First-principles data

## Au2As2P (space group C2/m, monoclinic)
SCAN results
remark: doubtful: it includes the strain energy of another functional's geometry
energy of mixing ΔE_mix (reference states: Au2P3 and Au2As3, both in space group C2/m): 62.62 meV atom⁻¹